DFT results

formula	symmetry	case	functional	remark	²⁷Al CQ [MHz]	atomic spin population (Voronoi partitioning) [electrons]
alpha-Al2O3	R-3c	C on O's site next to Ca on Al's site, charge 0, spin 1/2, about C1 symmetry, nucleus: Al with 5 O at 1.77 to 2.20 Å and 1 C at 1.94 Å, 1.94 Å from the atom with the most spin	PBEsol on HSE06 geometries	this charge is never the stable one	-8.81	0.040
AlN	-	Y_Al–Ge_Al complex, charge 0, spin 1/2, about C1 symmetry, nucleus: Al with 4 N at 1.87 to 1.89 Å, 3.17 Å from the atom with the most spin	PBEsol on HSE06 geometries	this charge is never the stable one	1.56	0.016